IrNa4Ge in I422 | r²SCAN | intrinsic resistivity at 300 K: 7.6 μΩ cm
Co2ThB2N in I4/mmm | r²SCAN | intrinsic resistivity at 300 K: 22.4 μΩ cm